Crystal	Symmetry	Case	Method	Average DOS within approximately ±0.2 eV of the Fermi level [states/eV per atom]
PtTe2	P-3m1	(11-20) surface, 4.1 Å film	DFT-PBEsol	0.594